formula & symmetry & case & theory & remark & result & observed \\
\hline
lithium zinc arsenide & P6$_3$mc & - & DFT-HSE06 & - & computed bandgap energy 1.38 eV & LiZnAs (F-43m): band gap 1.51 eV \\
Sr2FeIr4Ge3 & P-4m2 & +1.5% uniaxial strain along [110], other dimensions held & DFT-PBEsol & - & electronic density of states near the Fermi level (within about 0.2 eV) 0.575 states/eV per atom; electron spin polarization in an energy window around E$_F$ -33.71 %; largest local magnetic moment (spin contribution) 2.770 μB; strain energy 2.580 meV/atom; applied uniaxial stress (σ > 0 for tension) 3.120 GPa & - \\
HfZrMoTiO$_8$ & P222 & uniaxial [010] strain of +0.8% & sX-LDA & - & net spin moment 0.17 Bohr magnetons per atom & - \\
NbVAu$_8$Ag$_2$ & P4/mmm & - & DFT-r2SCAN & - & electronic density of states near the Fermi level (within about 0.4 eV) 0.493 states/eV per atom & - \\
Al$_2$NP & Pmma & - & PET-MAD-S 1.6+D3(BJ) (machine-learned potential) & - & lowest optical-branch frequency at the BZ center (negative for an imaginary mode) -353.0 cm^-1 & - \\
fluorite-type silica & - & - & MACE-MPA-0 (machine-learned potential) & - & ΔE$_f$ -1.82 eV per atom & SiO2 (α-quartz, P3121): formation enthalpy -911 kJ/mol (298 K) \\
ScAg2Zn & Fm-3m & - & DFT-PBEsol & - & atomic volume 17.0 Å3/atom & - \\
NbIrCoAl & P4$_2$/mmc & - & DFT (LDA) & - & electronic density of states near the Fermi level (within about 0.2 eV) 0.835 states/eV per atom; electron spin polarization in an energy window around E$_F$ 0.29 %; largest local magnetic moment (spin contribution) 1.191 μB & - \\
C26H10N4Te4 & P-1 & - & HISS+SOC & - & computed smallest direct gap 0.647 eV & - \\
Re$_2$MoS$_6$ & - & nanosheet & DFT-r2SCAN & - & electronic density of states near the Fermi level (within about 0.2 eV) 0.734 states/eV per atom & - \\
cobalt mononitride & Fm$\bar{3}$m & - & rSCAN & doubtful: it includes the strain energy of another functional's geometry & ΔE$_f$ 0.36 eV per atom & - \\
NbV2CrN4 & Cmmm & - & PET-OMat-S (machine-learned potential) & - & atomic volume 9.4 Å3/atom & - \\